HSE run on Y3PSe2 (P-3m1, #164) finished: calculated band gap E_g = 0.00 eV
TASK run on MgCd5Se4Te2 (P31m, #157), constrained to the MgZn5Se4Te2 lattice finished: calculated smallest valence-to-conduction band gap at the same k-point = 2.481 eV